BN, struck B lattice atom, hexagonal BN structure, bonded to 3 N, 192-atom cell at 0 K, at r2SCAN+rVV10's lattice, kicked about 3° off [-1010], 3° from pointing at a bonded neighbour, on a line that passes 0.1 Å from the N atom 1.4 Å ahead, one trajectory after a recoil of 39.1 eV
functional: r2SCAN molecular dynamics
time of the highest potential energy: 31.7 fs
distance of the struck atom from its site (at the highest potential energy): 0.72 Å
closest B-B approach in the cell: 1.81 Å
closest B-N approach in the cell: 0.84 Å
closest N-N approach in the cell: 1.36 Å